DFT results

We ran SOGGA on CuSbS in Pnma (remark: doubtful: it includes the strain energy of another functional's geometry) and found that its heat of formation is -0.11 eV atom⁻¹. When the yttrium silver telluride YAgTe₂ in P4̄2₁m is calculated with WC (remark: doubtful: it includes the strain energy of another functional's geometry), the heat of formation is -0.90 eV atom⁻¹. When Ta4Pt4Si3Ge in Cm is calculated with r2SCAN meta-GGA, the heat of formation is -0.50 eV atom⁻¹. When an ultrathin sheet of SbVS₄ in C2/m (1 monolayer) is calculated with rVV10 (remark: doubtful: the cell's symmetry or starting geometry may have kept it from a lower structure), the heat of formation is -0.50 eV atom⁻¹.